PBEsol run on USbS in P4/nmm finished: K0 = 90 GPa
SevenNet-l3i5 (machine-learned potential) run on rhombohedral VTi5ZrN7 in R3m finished: K0 = 286 GPa
PET-OMAD-S (machine-learned potential) run on tetragonal Ag5Cd4 in I4/mmm finished: K0 = 100 GPa
r2SCAN run on cubic MoIrCu4 in F-43m finished: K0 = 234 GPa
r2SCAN run on monoclinic Ca2AgBiSe4 in P2/m finished: K0 = 56 GPa
PBEsol run on monoclinic La4PTe2Se in P2/m, in the La4PTe2S lattice finished: K0 = 77 GPa
PBEsol run on tetragonal Ti3Fe4Ga in P4/mmm finished: K0 = 210 GPa
SevenNet-l3i5 (machine-learned potential) run on rhombohedral KCdN3O6 in R3 finished: K0 = 27 GPa